Simulation summary

- MgPb4SnSe4S2 (P2/m): GGA-PBEsol (remark: doubtful: it includes the strain energy of another functional's geometry) ΔE_mix vs. P2/m MgPb4SnS6 and P2/m MgPb4SnSe6 8.594 meV/atom